Computed values

Calculations on tetragonal lutetium copper silicide LuCu2Si2(100) (space group I4/mmm, tetragonal) (d_slab = 3.9 Å) with r2SCAN meta-GGA yield a surface energy of 1.71 J m-2.
With DFT (PBEsol), we obtain for monoclinic indium aluminum antimonide In3AlSb4(100) (space group C2/m, monoclinic) (d_slab = 21.0 Å) a surface energy of 0.47 J m-2.
With DFT (PBEsol), we obtain for the (100) surface of tetragonal zircon BiVO4 (space group I41/amd) (11.0 Å film) a surface energy of 0.35 J m-2.
With DFT (PBEsol), we obtain for monoclinic RuTl2Cl2Br4(001) (space group C2/m, monoclinic) (d_slab = 5.8 Å) a surface energy of 0.07 J m-2.